## gaseous SiH3O, name: siloxy radical
ωB97X-D3(BJ) results
Hirshfeld charge summed over the atoms of the SiH3 moiety: 0.21 e
Hirshfeld charge of the oxygen atom: -0.21 e
spin population (Hirshfeld) of the SiH3 moiety: 0.13
Hirshfeld ρ_s(O): 0.87